Simulation summary

ruthenium monoaluminide (Pm$\bar{3}$m), random substitution of ruthenium by magnesium, c = 6.1/100 per lattice site, or 12% relative to Ru sites only by DFT-PBEsol -> smallest nearest-neighbour separation between magnesium atoms 2.98 Å, minimum Mg–Ru nearest-neighbor distance 2.78 Å, minimum Mg–Al nearest-neighbor distance 2.59 Å, smallest nearest-neighbour separation between ruthenium atoms 2.86 Å, minimum Ru–Al nearest-neighbor distance 2.44 Å, smallest nearest-neighbour separation between aluminum atoms 2.66 Å